First-principles data

HSE06 run on HgZn2Se3 (Cc), (33-1) facet, outermost layer Se, subsurface HgZn2Se2, from the bulk band edges finished: electron affinity = 4.61 eV